DFT results

- bare (0001) β-Si₃N₄, N atom (bonded to 2 C and Si, and to Si of the surface; N-C 1.51 to 1.52 Å, N-Si 1.93 Å, N-surface Si 1.86 Å) of intact adsorbed SiH2(NEt2)2, at a coverage of 0.67/nm²: HSE06 ΔSCF on r²SCAN+rVV10 geometries (remark: not checked against measurements; the surface is metastable, as it has a lower form; partly dissociated, with a bond stretched by over 18%; at best metastable, as a reacted form is lower) N 1s CLS vs. N bonded to 2 C and Si in gaseous SiH2[N(C2H5)2]2 1.65 eV